Relaxed structures from a DFT study of one Pb atom on free-standing monolayer 1H-MoSe2 with two Se vacancies, one in each face and as close as they can be

They can include metastable forms and reference structures, such as a clean host or a free molecule. Learned potentials proposed many of the starting structures, and made any amorphous part.

A slab (Mo27PbSe52), relaxed in r2SCAN+rVV10:
80
Lattice="14.8664 8.5831 0 -14.8664 8.5831 0 0 0 17" pbc="T T F"
Se 1.548 2.72 6.441
Se -1.633 2.829 6.4
Se 4.912 2.837 6.41
Se -4.95 2.86 6.392
Se -6.619 5.732 6.396
Se -3.311 5.727 6.392
Se -0.008 5.71 6.398
Se 3.282 5.669 6.409
Se 6.616 5.714 6.407
Se 9.962 5.752 6.413
Se -11.738 8.565 6.442
Se -8.316 8.593 6.409
Se -4.969 8.604 6.399
Se -1.659 8.59 6.395
Se 1.655 8.569 6.396
Se 4.967 8.562 6.4
Se 8.309 8.587 6.405
Se 11.714 8.609 6.433
Se 3.304 11.436 6.392
Se 6.609 11.435 6.395
Se -6.611 11.456 6.406
Se -3.276 11.486 6.405
Se 0.002 11.45 6.392
Se 1.634 14.339 6.4
Se 4.94 14.305 6.399
Se -1.553 14.425 6.434
Mo -3.309 3.815 8.047
Mo -4.962 6.687 8.05
Mo 1.65 12.394 8.047
Mo 1.345 0.777 8.102
Mo -1.443 0.996 8.067
Mo -6.607 3.816 8.05
Mo -0.042 3.81 8.074
Mo 3.252 3.751 8.065
Mo 6.589 3.805 8.062
Mo -8.28 6.674 8.056
Mo -1.659 6.678 8.051
Mo 1.639 6.66 8.056
Mo 4.948 6.651 8.056
Mo 8.287 6.678 8.059
Mo 11.625 6.712 8.076
Mo -9.993 9.526 8.065
Mo -6.633 9.544 8.055
Mo 0.001 9.537 8.05
Mo 3.31 9.526 8.05
Mo 6.628 9.525 8.053
Mo -3.303 9.561 8.052
Mo 9.97 9.554 8.055
Mo -4.941 12.421 8.059
Mo -1.607 12.441 8.054
Mo 4.954 12.392 8.052
Mo 3.278 15.226 8.075
Mo 0.142 15.419 8.068
Se 1.551 2.755 9.72
Se 4.92 2.841 9.717
Se -4.953 2.868 9.707
Se -1.653 2.852 9.741
Se -6.613 5.729 9.707
Se -3.313 5.726 9.707
Se -0.013 5.731 9.721
Se 3.284 5.681 9.708
Se 6.613 5.718 9.711
Se 9.947 5.743 9.717
Se -11.705 8.551 9.72
Se -8.305 8.588 9.708
Se -4.965 8.601 9.704
Se -1.659 8.591 9.706
Se 1.655 8.575 9.707
Se 4.965 8.566 9.705
Se 8.303 8.589 9.707
Se 11.704 8.63 9.705
Se 0.007 11.444 9.707
Se 3.303 11.434 9.707
Se 6.611 11.435 9.706
Se -6.608 11.452 9.71
Se -3.276 11.48 9.707
Se 1.644 14.31 9.741
Se 4.957 14.291 9.722
Se -1.541 14.404 9.705
Pb 14.854 8.577 10.608

A slab (Mo27PbSe52), relaxed in r2SCAN+rVV10:
80
Lattice="14.8664 8.5831 0 -14.8664 8.5831 0 0 0 17" pbc="T T F"
Se -1.638 2.817 6.422
Se -4.966 2.89 6.393
Se 4.925 2.866 6.415
Se -9.911 5.745 6.408
Se -3.302 5.738 6.404
Se -0.009 5.706 6.413
Se 3.271 5.679 6.421
Se 6.601 5.738 6.411
Se -6.607 5.757 6.402
Se 9.941 5.773 6.414
Se -11.649 8.587 6.42
Se -8.275 8.615 6.408
Se -4.945 8.629 6.409
Se -1.649 8.615 6.411
Se 1.643 8.593 6.412
Se 4.942 8.585 6.409
Se 8.268 8.608 6.405
Se 11.631 8.628 6.424
Se -6.601 11.482 6.413
Se -3.263 11.528 6.421
Se 0 11.502 6.415
Se 3.289 11.476 6.408
Se 6.597 11.461 6.402
Se 1.626 14.411 6.419
Se 1.55 2.702 6.455
Se -1.545 14.506 6.455
Mo -1.548 0.921 8.067
Mo -6.615 3.842 8.056
Mo -3.316 3.819 8.055
Mo -0.048 3.795 8.082
Mo 3.256 3.757 8.073
Mo 6.595 3.831 8.068
Mo -11.555 6.694 8.085
Mo -8.261 6.702 8.063
Mo -4.95 6.707 8.059
Mo -1.652 6.691 8.063
Mo 1.633 6.672 8.068
Mo 4.934 6.671 8.065
Mo 8.266 6.702 8.063
Mo 11.577 6.762 8.083
Mo -13.364 9.279 8.095
Mo -9.942 9.549 8.067
Mo -6.61 9.569 8.063
Mo -3.29 9.593 8.065
Mo 0 9.574 8.067
Mo 3.295 9.557 8.062
Mo 6.604 9.55 8.059
Mo 9.923 9.58 8.055
Mo 4.952 12.42 8.063
Mo -4.942 12.451 8.069
Mo -1.606 12.502 8.073
Mo 1.646 12.452 8.067
Mo 0.169 15.548 8.094
Se 1.56 2.717 9.707
Se -1.663 2.818 9.728
Se -4.968 2.892 9.714
Se 4.934 2.867 9.722
Se -9.892 5.734 9.731
Se -3.305 5.735 9.714
Se -0.014 5.723 9.728
Se 3.275 5.69 9.717
Se 6.602 5.742 9.718
Se -6.603 5.753 9.715
Se 9.924 5.769 9.728
Se -8.268 8.612 9.719
Se -4.946 8.624 9.715
Se -1.652 8.613 9.718
Se 1.646 8.597 9.718
Se 4.945 8.589 9.714
Se 8.269 8.613 9.715
Se 11.617 8.65 9.728
Se -6.602 11.477 9.719
Se -3.271 11.52 9.717
Se 0.004 11.493 9.721
Se 3.294 11.471 9.719
Se 6.603 11.46 9.715
Se -1.552 14.49 9.708
Se -11.608 8.573 9.755
Se 1.658 14.382 9.755
Pb -0.03 0.041 10.607

A slab (Mo27PbSe52), relaxed in r2SCAN+rVV10:
80
Lattice="14.8664 8.5831 0 -14.8664 8.5831 0 0 0 17" pbc="T T F"
Se -1.659 3.072 6.814
Se 6.556 5.637 6.834
Se -6.553 5.702 6.844
Se 3.287 5.66 6.844
Se 0.022 5.759 6.844
Se -3.283 5.957 6.751
Se 8.066 8.447 6.751
Se -11.5 8.502 6.774
Se -8.212 8.55 6.834
Se 4.905 8.531 6.842
Se 11.376 8.483 6.814
Se 1.664 8.582 6.833
Se -4.936 8.652 6.842
Se -1.604 8.669 6.834
Se -9.911 11.374 6.848
Se -6.601 11.433 6.833
Se 3.356 11.418 6.834
Se 6.651 11.406 6.844
Se -3.259 11.489 6.844
Se 0.061 11.478 6.848
Se -4.977 14.266 6.844
Se 1.753 14.29 6.774
Se 1.655 2.742 6.854
Se -4.851 2.8 6.912
Se -9.846 5.684 6.853
Se -1.548 14.361 6.854
Pb -0.75 0.432 8.501
Mo -3.012 1.738 8.5
Mo 3.304 3.743 8.5
Mo -6.573 3.794 8.5
Mo 0.082 3.856 8.5
Mo -3.247 4.239 8.5
Mo -11.515 6.647 8.5
Mo 4.926 6.614 8.5
Mo 8.178 6.607 8.5
Mo -8.194 6.653 8.5
Mo -4.929 6.749 8.5
Mo 1.665 6.681 8.5
Mo -1.634 6.78 8.5
Mo 9.571 9.275 8.5
Mo -13.006 9.36 8.5
Mo -9.871 9.454 8.5
Mo -6.596 9.549 8.5
Mo 3.299 9.519 8.5
Mo 6.556 9.476 8.5
Mo -3.266 9.592 8.5
Mo 0.047 9.574 8.5
Mo -8.269 12.337 8.5
Mo -4.954 12.382 8.5
Mo -1.59 12.432 8.5
Mo 1.743 12.403 8.5
Mo 5.008 12.351 8.5
Mo -3.299 15.165 8.5
Mo 0.258 15.165 8.5
Se 1.655 2.742 10.146
Se -4.851 2.8 10.088
Se -9.846 5.684 10.148
Se -1.548 14.361 10.146
Se -1.659 3.072 10.185
Se 6.556 5.637 10.166
Se -6.553 5.702 10.156
Se 3.287 5.66 10.157
Se 0.022 5.759 10.156
Se -3.283 5.956 10.249
Se 8.066 8.447 10.249
Se -11.5 8.502 10.226
Se -8.212 8.55 10.166
Se 4.905 8.531 10.159
Se 11.376 8.483 10.185
Se 1.664 8.582 10.167
Se -4.936 8.652 10.159
Se -1.605 8.669 10.166
Se -9.911 11.374 10.152
Se -6.601 11.433 10.167
Se 3.356 11.418 10.166
Se 6.652 11.406 10.156
Se -3.259 11.489 10.157
Se 0.061 11.478 10.152
Se -4.977 14.266 10.156
Se 1.753 14.29 10.226
